r2SCAN run on monoclinic CaLa2Ru (P21/m), Mössbauer signal from 99Ru nuclei finished: Ru isomer shift relative to Ru metal = 0.16 mm/s, eQV_zz(Ru) = -0.71 mm/s, electric field gradient (EFG) V_zz at ruthenium nuclei = -9.18 ×10²¹ V/m², electric field gradient asymmetry η at the ruthenium nucleus = 0.68
r2SCAN run on Ca8RuAg2 (Cm), 99Ru Mössbauer spectrum finished: Ru isomer shift relative to Ru metal = 0.12 mm/s, eQV_zz(Ru) = -0.20 mm/s, electric field gradient (EFG) V_zz at ruthenium nuclei = -2.54 ×10²¹ V/m², electric field gradient asymmetry η at the ruthenium nucleus = 0.36
r2SCAN run on tetragonal GdRuIrSi2 (I-4m2), Mössbauer signal from 99Ru nuclei finished: Ru isomer shift relative to Ru metal = -0.34 mm/s, eQV_zz(Ru) = 0.08 mm/s, electric field gradient (EFG) V_zz at ruthenium nuclei = 0.98 ×10²¹ V/m², electric field gradient asymmetry η at the ruthenium nucleus = 0.01
r2SCAN run on trigonal TlRuTeO6 (P312), Mössbauer signal from 99Ru nuclei finished: Ru isomer shift relative to Ru metal = 0.03 mm/s, eQV_zz(Ru) = 0.23 mm/s, electric field gradient (EFG) V_zz at ruthenium nuclei = 2.95 ×10²¹ V/m², electric field gradient asymmetry η at the ruthenium nucleus = 0.20
r2SCAN run on Y2RuGa (P4/mmm), 99Ru Mössbauer spectrum finished: Ru isomer shift relative to Ru metal = -0.14 mm/s, eQV_zz(Ru) = 0.33 mm/s, electric field gradient (EFG) V_zz at ruthenium nuclei = 4.24 ×10²¹ V/m², electric field gradient asymmetry η at the ruthenium nucleus = 0.00
r2SCAN run on orthorhombic WCrRuPt (Pmmm), Mössbauer signal from 99Ru nuclei finished: Ru isomer shift relative to Ru metal = -0.05 mm/s, eQV_zz(Ru) = 0.13 mm/s, electric field gradient (EFG) V_zz at ruthenium nuclei = 1.68 ×10²¹ V/m², electric field gradient asymmetry η at the ruthenium nucleus = 0.50
r2SCAN run on YV2Ru2 (I4/mmm), 99Ru Mössbauer spectrum finished: Ru isomer shift relative to Ru metal = 0.43 mm/s, eQV_zz(Ru) = -0.76 mm/s, electric field gradient (EFG) V_zz at ruthenium nuclei = -9.78 ×10²¹ V/m², electric field gradient asymmetry η at the ruthenium nucleus = 0.00
r2SCAN run on orthorhombic Sc2HfRu2 (Cmmm), Mössbauer signal from 99Ru nuclei finished: Ru isomer shift relative to Ru metal = 0.00 mm/s, eQV_zz(Ru) = 0.34 mm/s, electric field gradient (EFG) V_zz at ruthenium nuclei = 4.37 ×10²¹ V/m², electric field gradient asymmetry η at the ruthenium nucleus = 0.34
r2SCAN run on CsAgRu2O8 (R-3), 99Ru Mössbauer spectrum finished: Ru isomer shift relative to Ru metal = 0.66 mm/s, eQV_zz(Ru) = 0.31 mm/s, electric field gradient (EFG) V_zz at ruthenium nuclei = 4.02 ×10²¹ V/m², electric field gradient asymmetry η at the ruthenium nucleus = 0.00
r2SCAN run on BaRuGa2Al (P4/mmm), 99Ru Mössbauer spectrum finished: Ru isomer shift relative to Ru metal = -0.23 mm/s, eQV_zz(Ru) = 0.03 mm/s, electric field gradient (EFG) V_zz at ruthenium nuclei = 0.41 ×10²¹ V/m², electric field gradient asymmetry η at the ruthenium nucleus = 0.00
r2SCAN run on tetragonal SrRuZnP (P4/nmm), Mössbauer signal from 99Ru nuclei finished: Ru isomer shift relative to Ru metal = -0.37 mm/s, eQV_zz(Ru) = 0.50 mm/s, electric field gradient (EFG) V_zz at ruthenium nuclei = 6.48 ×10²¹ V/m², electric field gradient asymmetry η at the ruthenium nucleus = 0.00
r2SCAN run on orthorhombic Ba5Ru2O10 (C2221), Mössbauer signal from 99Ru nuclei finished: Ru isomer shift relative to Ru metal = 0.06 mm/s, eQV_zz(Ru) = -0.13 mm/s, electric field gradient (EFG) V_zz at ruthenium nuclei = -1.70 ×10²¹ V/m²
r2SCAN run on tetragonal HfNiRu2B (P4/mmm), Mössbauer signal from 99Ru nuclei finished: Ru isomer shift relative to Ru metal = -0.23 mm/s, eQV_zz(Ru) = 0.69 mm/s, electric field gradient (EFG) V_zz at ruthenium nuclei = 8.92 ×10²¹ V/m², electric field gradient asymmetry η at the ruthenium nucleus = 0.59
r2SCAN run on tetragonal Ru2In2Ga (P4/mbm), Mössbauer signal from 99Ru nuclei finished: Ru isomer shift relative to Ru metal = -0.63 mm/s, eQV_zz(Ru) = 0.27 mm/s, electric field gradient (EFG) V_zz at ruthenium nuclei = 3.49 ×10²¹ V/m², electric field gradient asymmetry η at the ruthenium nucleus = 0.31
r2SCAN run on tetragonal SrRuZnGa2 (P4/mmm), Mössbauer signal from 99Ru nuclei finished: Ru isomer shift relative to Ru metal = -0.18 mm/s, eQV_zz(Ru) = -0.07 mm/s, electric field gradient (EFG) V_zz at ruthenium nuclei = -0.89 ×10²¹ V/m², electric field gradient asymmetry η at the ruthenium nucleus = 0.00
r2SCAN run on orthorhombic MnRuSi2 (Pmma), Mössbauer signal from 99Ru nuclei finished: Ru isomer shift relative to Ru metal = -0.38 mm/s, eQV_zz(Ru) = -0.04 mm/s, electric field gradient (EFG) V_zz at ruthenium nuclei = -0.52 ×10²¹ V/m², electric field gradient asymmetry η at the ruthenium nucleus = 0.36
r2SCAN run on hexagonal Sc6RuSn2 (P-62m), Mössbauer signal from 99Ru nuclei finished: Ru isomer shift relative to Ru metal = 0.29 mm/s, eQV_zz(Ru) = 0.64 mm/s, electric field gradient (EFG) V_zz at ruthenium nuclei = 8.24 ×10²¹ V/m², electric field gradient asymmetry η at the ruthenium nucleus = 0.00
r2SCAN run on monoclinic NiRuAs4 (P2/m), Mössbauer signal from 99Ru nuclei finished: Ru isomer shift relative to Ru metal = -0.40 mm/s, eQV_zz(Ru) = 1.04 mm/s, electric field gradient (EFG) V_zz at ruthenium nuclei = 13.4 ×10²¹ V/m², electric field gradient asymmetry η at the ruthenium nucleus = 0.67
r2SCAN run on cubic HfFeRuSn (F-43m), Mössbauer signal from 99Ru nuclei finished: Ru isomer shift relative to Ru metal = -0.41 mm/s, eQV_zz(Ru) = 0.01 mm/s, electric field gradient (EFG) V_zz at ruthenium nuclei = 0.108 ×10²¹ V/m², electric field gradient asymmetry η at the ruthenium nucleus = 0.00
r2SCAN run on cubic Hf2RuPd (Fm-3m), Mössbauer signal from 99Ru nuclei finished: Ru isomer shift relative to Ru metal = 0.19 mm/s, eQV_zz(Ru) = 0.00 mm/s
r2SCAN run on trigonal BaSnRuO6 (P-31c), Mössbauer signal from 99Ru nuclei finished: Ru isomer shift relative to Ru metal = 0.31 mm/s, eQV_zz(Ru) = -1.03 mm/s, electric field gradient (EFG) V_zz at ruthenium nuclei = -13.3 ×10²¹ V/m², electric field gradient asymmetry η at the ruthenium nucleus = 0.09
r2SCAN run on tetragonal Y2RuZn4 (P4/nmm), Mössbauer signal from 99Ru nuclei finished: Ru isomer shift relative to Ru metal = -0.44 mm/s, eQV_zz(Ru) = 1.11 mm/s, electric field gradient (EFG) V_zz at ruthenium nuclei = 14.4 ×10²¹ V/m², electric field gradient asymmetry η at the ruthenium nucleus = 0.00
r2SCAN run on tetragonal Ta5Cr4Ru (P4/mmm), Mössbauer signal from 99Ru nuclei finished: Ru isomer shift relative to Ru metal = 0.02 mm/s, eQV_zz(Ru) = -0.21 mm/s, electric field gradient (EFG) V_zz at ruthenium nuclei = -2.69 ×10²¹ V/m², electric field gradient asymmetry η at the ruthenium nucleus = 0.00
r2SCAN run on tetragonal Hf4RuIr3 (I4/mmm), Mössbauer signal from 99Ru nuclei finished: Ru isomer shift relative to Ru metal = -0.19 mm/s, eQV_zz(Ru) = 0.05 mm/s, electric field gradient (EFG) V_zz at ruthenium nuclei = 0.61 ×10²¹ V/m², electric field gradient asymmetry η at the ruthenium nucleus = 0.00
r2SCAN run on CaRu2AsP (I4mm), 99Ru Mössbauer spectrum finished: Ru isomer shift relative to Ru metal = -0.51 mm/s, eQV_zz(Ru) = 0.19 mm/s, electric field gradient (EFG) V_zz at ruthenium nuclei = 2.49 ×10²¹ V/m², electric field gradient asymmetry η at the ruthenium nucleus = 0.89
r2SCAN run on orthorhombic Sm3Ru2Ge2 (Pbcm), Mössbauer signal from 99Ru nuclei finished: Ru isomer shift relative to Ru metal = -0.19 mm/s, eQV_zz(Ru) = 1.23 mm/s, electric field gradient (EFG) V_zz at ruthenium nuclei = 15.8 ×10²¹ V/m², electric field gradient asymmetry η at the ruthenium nucleus = 0.47
r2SCAN run on tetragonal Sc2Mg3Ru (P4/mmm), Mössbauer signal from 99Ru nuclei finished: Ru isomer shift relative to Ru metal = 0.01 mm/s, eQV_zz(Ru) = 0.52 mm/s, electric field gradient (EFG) V_zz at ruthenium nuclei = 6.73 ×10²¹ V/m², electric field gradient asymmetry η at the ruthenium nucleus = 0.00
r2SCAN run on monoclinic Sr2Ag2RuO6 (C2/m), Mössbauer signal from 99Ru nuclei finished: Ru isomer shift relative to Ru metal = 0.22 mm/s, eQV_zz(Ru) = 1.07 mm/s, electric field gradient (EFG) V_zz at ruthenium nuclei = 13.8 ×10²¹ V/m², electric field gradient asymmetry η at the ruthenium nucleus = 0.69
r2SCAN run on La6NiRuIn2 (R-3), 99Ru Mössbauer spectrum finished: Ru isomer shift relative to Ru metal = 0.28 mm/s, eQV_zz(Ru) = 0.06 mm/s, electric field gradient (EFG) V_zz at ruthenium nuclei = 0.80 ×10²¹ V/m², electric field gradient asymmetry η at the ruthenium nucleus = 0.02
r2SCAN run on monoclinic MnRuIr3 (C2/m), Mössbauer signal from 99Ru nuclei finished: Ru isomer shift relative to Ru metal = -0.12 mm/s, eQV_zz(Ru) = -0.11 mm/s, electric field gradient (EFG) V_zz at ruthenium nuclei = -1.38 ×10²¹ V/m², electric field gradient asymmetry η at the ruthenium nucleus = 0.30
r2SCAN run on monoclinic AcRuO4Cl (C2/m), Mössbauer signal from 99Ru nuclei finished: Ru isomer shift relative to Ru metal = 0.43 mm/s, eQV_zz(Ru) = 0.13 mm/s, electric field gradient (EFG) V_zz at ruthenium nuclei = 1.62 ×10²¹ V/m², electric field gradient asymmetry η at the ruthenium nucleus = 0.52
r2SCAN run on SrRuCuGe2 (I-4m2), 99Ru Mössbauer spectrum finished: Ru isomer shift relative to Ru metal = -0.41 mm/s, eQV_zz(Ru) = -0.44 mm/s, electric field gradient (EFG) V_zz at ruthenium nuclei = -5.70 ×10²¹ V/m², electric field gradient asymmetry η at the ruthenium nucleus = 0.00